Calculated properties

hexagonal tantalum niobium tungsten sulfide Ta$_2$NbWS$_8$ (No. 187), neutral niobium antisite on the tantalum site, 36-atom cell by r²SCAN => density of states within about 0.4 eV of the Fermi level 0.489 states/eV per atom
rhombohedral strontium phosphide Sr$_2$P (No. 166), (11$\bar{2}$0) face, 6.7 Å film by r²SCAN => density of states within about 0.2 eV of the Fermi level 0.573 states/eV per atom